DFT results

Q: What does r²SCAN+rVV10 give for a single B atom adsorbed on Cu(110) (remark: the adatom is metastable, as it's lower once it enters or rearranges the surface)?
A: The distance to the nearest Cu atom (at its lowest site) is 1.98 Å, the height above the clean surface's outermost atom (at its lowest site) is 0.59 Å, the Bader charge (at its lowest site) is -0.28 e and the magnitude of its Hirshfeld spin moment (at its lowest site) is 0.00 μB.